Simulation summary

Within r2SCAN, V5Sb4 in I4/m is found to have a mean linear thermal expansion (100 K) of 7.3 ppm/K, a mean linear thermal expansion (200 K) of 10.5 ppm/K, a mean linear thermal expansion (300 K) of 11.3 ppm/K, a mean linear thermal expansion (400 K) of 11.6 ppm/K, a mean linear thermal expansion (500 K) of 11.7 ppm/K and a mean linear thermal expansion (700 K) of 11.7 ppm/K.

Hole carriers in BaTaVO6 in #143 was studied in r2SCAN + SOC, where its Seebeck coefficient at 900 K (doping 1e+18 per cm³) equals 838 μV/K, its Seebeck coefficient at 900 K (doping 1e+19 per cm³) equals 640 μV/K, its Seebeck coefficient at 900 K (doping 1e+20 per cm³) equals 443 μV/K and its Seebeck coefficient at 900 K (doping 1e+21 per cm³) equals 251 μV/K.

orthorhombic Al2Mo3O12 was studied in r2SCAN, where its strongest Raman line equals 1023 cm-1, its strongest Raman line percent of area equals 41, its strongest Raman line efficiency equals 260 ×10⁻⁹ per cm per sr, its total Raman efficiency equals 630 ×10⁻⁹ per cm per sr and its mean electronic permittivity equals 3.04.

CuMnTeS in #160 (300 K) was studied in r2SCAN, where its median free path (heat carriers) equals 56 nm, its median speed (heat carriers) equals 1.7 km/s and its median lifetime (heat carriers) equals 33 ps.

PrP3O9·3H2O in #174 was studied in r2SCAN, where its refractive indices for light polarised (across c) equals 1.570 and its refractive indices for light polarised (along c) equals 1.620.

Within r2SCAN, Ba2PrRuO6 in #12 (300 K) is found to have a lattice thermal conductivity of 1.9 W/(m K), an isotopically pure lattice thermal conductivity of 1.9 W/(m K), a lattice thermal conductivity in 100 nm grains of 1.7 W/(m K), a lattice thermal diffusivity of 0.85 mm²/s, an isochoric heat capacity of 2.23 MJ/(m³ K) and a heat capacity weighted anharmonic linewidth percent of frequency of 3.9.

Holes in InSbSe in Cm was studied in r2SCAN + SOC, where its Seebeck coefficient at 900 K (doping 1e+18 per cm³) equals 658 μV/K, its Seebeck coefficient at 900 K (doping 1e+19 per cm³) equals 466 μV/K, its Seebeck coefficient at 900 K (doping 1e+20 per cm³) equals 273 μV/K and its Seebeck coefficient at 900 K (doping 1e+21 per cm³) equals 108 μV/K.

Within HSE06 + SOC, hole carriers in HfZnPN in #166 is found to have a Seebeck coefficient at 600 K (doping 1e+18 per cm³) of 537 μV/K, a Seebeck coefficient at 600 K (doping 1e+19 per cm³) of 345 μV/K, a Seebeck coefficient at 600 K (doping 1e+20 per cm³) of 172 μV/K and a Seebeck coefficient at 600 K (doping 1e+21 per cm³) of 37 μV/K.